crystal, case, functional, result
third transition state in the aqueous cleavage of the Ge-O bond of Ge(OH)3-OSiH3 (a cluster model of SiGe's oxide) by HF, "4 further explicit waters, etchant at 1 mol/L, associative path; at this point: Ge-O breaks", ωB97M-V/SMD//B3LYP-D4, bond order (Wiberg) of the Ge–O linkage to the departing fragment 0.11; partial charge on the central Ge from IAO population analysis 1.82 e; IAO atomic charge on the departing O atom -0.89 e
second transition state in the aqueous cleavage of the Ge-O bond of Ge(OH)F2-OSiH3 (a cluster model of SiGe's oxide) by HF with H3O⁺, "3 further explicit waters, etchant at 1 mol/L, its parts already together, associative path; at this point: Ge-O forms and H transfer", ωB97M-V/SMD//B3LYP-D4, bond order (Wiberg) of the Ge–O linkage to the departing fragment 0.58; partial charge on the central Ge from IAO population analysis 1.86 e; IAO atomic charge on the departing O atom -0.96 e; Ge-O WBO (bond being formed) 0.07